crystal; space group; method; result
Al3AsSb2; P-4m2; DFT-PBEsol; average electron effective mass 0.15 m₀
Al2Ru; Pmmm; PBEsol+DMFT; "maximum long-time d-shell magnetic moment in the paramagnetic phase 0.000 μB; max. instantaneous d moment 1.372 μB; quasiparticle mass enhancement 1.079"